{"formula": "KSmP2S7", "sg": "No. 14", "xc": "r2SCAN", "ratio of bulk to shear moduli (K/G)": 1.92, "P-wave velocity VP [km/s]": 3.67, "shear sound velocity [km/s]": 2.04, "mean acoustic wave velocity [km/s]": 2.27, "Debye temperature θD [K]": 232, "minimal lattice thermal conductivity (k_min) [W/m·K]": 0.51}
{"formula": "Na3PmBi2Te6", "sg": "No. 12", "xc": "r2SCAN+rVV10", "remark": "4f levels left out", "distance to the convex hull [meV per atom]": 6, "crystal density [g/cc]": 5.97, "formation enthalpy with spin-orbit coupling [eV/atom]": -0.906}
{"formula": "LiFeBr4", "sg": "No. 82", "xc": "HSE06", "magnitude of the largest Fe magnetic moment within atomic spheres [μB]": 3.94, "magnitude of the largest Br magnetic moment within atomic spheres [μB]": 0.13}
{"formula": "Na2CaP4O12", "sg": "P4/nbm", "xc": "r2SCAN", "shear modulus G [GPa]": 43.6, "tensile modulus [GPa]": 108, "lateral contraction ratio ν": 0.24, "crystal density [g/cc]": 2.90, "bulk modulus of elasticity [GPa]": 68.5, "elastic anisotropy (universal index)": 0.24}
{"formula": "Sr2RhIrIn4", "sg": "Amm2", "xc": "r2SCAN", "Sr 4d projected DOS at the Fermi level (states/eV per Sr atom)": 0.32, "Rh 4d projected DOS at the Fermi level (states/eV per Rh atom)": 0.46, "Ir 5d projected DOS at the Fermi level (states/eV per Ir atom)": 0.52, "In 5s projected DOS at the Fermi level (states/eV per In atom)": 0.050, "In 5p projected DOS at the Fermi level (states/eV per In atom)": 0.45}
{"formula": "Ni(BF4)2", "sg": "No. 15", "xc": "HSE06", "magnitude of the largest Ni magnetic moment within atomic spheres [μB]": 1.77}
{"formula": "CaMgCuGe2", "sg": "I-4m2", "xc": "r2SCAN", "reflectivity at 450 nm [%]": 49, "reflectivity at 550 nm [%]": 46, "reflectivity at 633 nm [%]": 43, "reflectivity at 650 nm [%]": 43}
{"formula": "Nb5W4Mo", "sg": "No. 123", "xc": "r2SCAN", "ε2 at 3 eV excluding the intraband (Drude) term": 21, "ε2 at 5 eV excluding the intraband (Drude) term": 23}